ZrSiSe4 (Cmcm, #63)
functional: r2SCAN+rVV10
volume: 25.0 A^3/atom

Zr2CuSi (zirconium copper silicide) (P2_1/c, #14)
functional: r²SCAN
volume: 17.6 A^3/atom

Sn2ScO3F (Cm, #8)
functional: r²SCAN
volume: 17.2 A^3/atom

Mo2CoNiPt3 (P21/m)
functional: r²SCAN
volume: 14.0 A^3/atom

NiFe4W3O16 (C2)
functional: r2SCAN+U
volume: 10.8 A^3/atom

FeSc2TaS6 (iron scandium tantalum sulfide) (F222, #22)
functional: r2SCAN+rVV10
volume: 19.6 A^3/atom

Ag4PtSe3 (P21/c)
functional: r2SCAN+rVV10
volume: 20.1 A^3/atom

Mn3MoN4 (manganese molybdenum nitride) (Pmn2_1, #31)
functional: r²SCAN
volume: 12.5 A^3/atom

CrF3 (P6322)
functional: r2SCAN+U+rVV10
volume: 10.8 A^3/atom

ScInHfS5 (scandium indium hafnium sulfide) (P6_3mc, #186)
functional: r2SCAN+rVV10
volume: 23.1 A^3/atom

Ga2MgGeN4 (Pc, #7)
functional: r²SCAN
volume: 11.5 A^3/atom

ScSi (scandium silicide) (Amm2, #38)
functional: r²SCAN
volume: 19.2 A^3/atom

Ca2Y2O5 (calcium yttrium oxide) (I4/mmm, #139)
functional: r²SCAN
volume: 18.1 A^3/atom

GeIrO4 (P2_1/c, #14)
functional: HSE06
volume: 9.9 A^3/atom

intermetallic TiCu3Au2 (P4/mmm, #123)
functional: r²SCAN
volume: 14.3 A^3/atom

intermetallic VBe3 (Pm-3m, #221)
functional: r²SCAN
volume: 9.4 A^3/atom